Computed values

Compound	Case	Functional	Remark	Smallest bond length d(Co–Co) [Å]	Longest Co-Co bond distance [Å]	Length of the Co-Br bond to the adsorbed species [Å]
bare Co(0001) slab	surface Co atom (bonded to 9 Co, and to Br of the adsorbate; 0.1 Å above the adsorbate-free surface's top heavy atom; one of 3 alike) beside reacted HBr (split into Br (on Co) and H (on Co)), adsorbed at an areal density of 1.19/nm²	r2SCAN+rVV10	other products may be lower	2.41	2.55	2.47